{"formula": "CaSe6Sr5", "sg": "C2/m", "xc": "r2SCAN+rVV10", "bulk modulus [GPa]": 48}
{"formula": "ordered Ba0.5Sr0.5RuGe", "sg": "P4mm", "xc": "r²SCAN", "mean Bader charge (Ba) [e]": 1.10, "mean Bader charge (Sr) [e]": 1.27, "mean Bader charge (Ru) [e]": -0.61, "mean Bader charge (Ge) [e]": -0.58}
{"formula": "HfP2S6", "sg": "P42/m", "xc": "r²SCAN", "shear modulus [GPa]": 14.9, "Young's modulus [GPa]": 37.5, "Poisson ratio": 0.26, "density [g/cm³]": 3.28, "hydrostatic bulk modulus [GPa]": 23.4, "universal anisotropy index": 2.2}
{"formula": "ordered Cs0.5Li0.5DyS2", "sg": "Cmcm", "xc": "r2SCAN+rVV10", "hole mass (along c) [m_e]": 0.86, "hole mass (along a) [m_e]": 1.7, "hole mass (along b) [m_e]": 3.5}
{"formula": "Hf3MgMn2", "sg": "P4/mmm", "xc": "r²SCAN", "absorption of a small sphere in water (400 to 700 nm) [μm²/μm³]": 9.9, "absorption of a small sphere in water (700 to 1350 nm) [μm²/μm³]": 4.0}
{"formula": "SrCoAs2", "sg": "Cmcm", "xc": "r²SCAN", "net magnetic moment [μB per atom]": 0.00}
{"formula": "AlNbO6V", "sg": "P42nm", "xc": "r2SCAN+U", "nearest neighbours (Al–O) [Å]": 1.89, "nearest neighbours (V–O) [Å]": 1.91, "nearest neighbours (Nb–O) [Å]": 1.93}
{"formula": "K2Se6Sr2U", "sg": "C2/m", "xc": "r2SCAN+rVV10", "energy above hull [meV/atom]": 83, "cohesive energy [eV/atom]": 4.22, "density [g/cm³]": 4.40, "formation energy with spin-orbit coupling [eV/atom]": -1.700}
{"formula": "MoO6PaTb", "sg": "P42nm", "xc": "r²SCAN", "nearest neighbours (Mo–O) [Å]": 2.03, "nearest neighbours (Pa–O) [Å]": 2.16, "nearest neighbours (Tb–O) [Å]": 2.24}
{"formula": "WMoNiP3", "sg": "C2/m", "xc": "r²SCAN", "states at Fermi level with spin-orbit coupling [per eV per atom]": 0.41}
{"formula": "BiPSr3", "sg": "Pm-3m", "xc": "r2SCAN+rVV10", "gap slope with pressure [meV/GPa]": 63.9, "calculated gap slope with log volume [eV]": -2.17, "calculated least direct gap slope with log volume [eV]": -2.17, "hydrostatic bulk modulus [GPa]": 34.0}
{"formula": "YNbAl", "sg": "P4/nmm", "xc": "r²SCAN", "wavelength (dip in reflectance) [nm]": 440, "reflectance (dip in reflectance) [%]": 48}
{"formula": "P3Rh4TiY2", "sg": "P-4m2", "xc": "r²SCAN", "unscreened plasma energy of free electrons [eV]": 2.14, "least unscreened plasma energy over polarisations [eV]": 2.09, "lowest plasmon [eV]": 18.52, "sunlight absorbed by an opaque piece [%]": 52, "daylight through a 10 nm film [%]": 24, "width of hyperbolic range [eV]": 0.00}
{"formula": "α-MgNa2Pb", "xc": "r²SCAN", "reflectance (450 nm) [%]": 47, "reflectance (550 nm) [%]": 56, "reflectance (633 nm) [%]": 54, "reflectance (650 nm) [%]": 53}
{"formula": "BaIn2PdSi", "sg": "I4mm", "xc": "r²SCAN", "electrons per atom (filled shells, In 5p)": 2.1, "band centre from the Fermi level (filled shells, In 5p) [eV]": -3.12, "electrons per atom (filled shells, Si 3p)": 3.1, "band centre from the Fermi level (filled shells, Si 3p) [eV]": -2.54}
{"formula": "Ag2In3PdY3", "sg": "P-62m", "xc": "r²SCAN", "nearest neighbours (Pd–In) [Å]": 2.79, "nearest neighbours (Ag–In) [Å]": 2.92, "nearest neighbours (Y–Ag) [Å]": 3.07}